Calculated properties

Formula; Space group; Case; Method; Computed smallest direct gap [eV]; experiment
CsGeI2Br; Pmmm; at 2 GPa; DFT (r2SCAN); 1.871; -
2H-Si0.5Ge0.5; -; -3.6% axial strain along [0001] at fixed cross-section; DFT (r2SCAN); 0.491; -
ordered Ge0.75Si0.25O2; C2/m, No. 12; uniaxial [001] strain of -1%; WC; 2.342; -
gallium phosphide; -; -; MS2; 2.267; smallest direct gap = 2.74 eV (gap at the Γ point)